[r2SCAN+SOC] Au4AgCu2 (Pbam), neutral antisite Au on the Ag sublattice (Au_Ag), 28 atoms per supercell: electronic density of states near the Fermi level (within about 0.4 eV) = 0.307 states/eV per atom
[PBEsol] BaPtSn3 (I4mm), neutral antisite Pt on the Sn sublattice (Pt_Sn) (9-fold site), 25 atoms per supercell: electronic density of states near the Fermi level (within about 0.4 eV) = 0.386 states/eV per atom
[MS-B86bl] Ta2V3Co (R-3m), neutral antisite Co on the vanadium sublattice (Co_V), 24 atoms per supercell: electronic density of states near the Fermi level (within about 0.4 eV) = 1.109 states/eV per atom
[r2SCAN+rVV10] TiMo3Se2Te6 (P3m1), neutral Se vacancy (next to 3 Ti), 36-atom cell (remark: doubtful: a reported test of magnetic order or of stability may not show what is said of it): electronic density of states near the Fermi level (within about 0.4 eV) = 0.159 states/eV per atom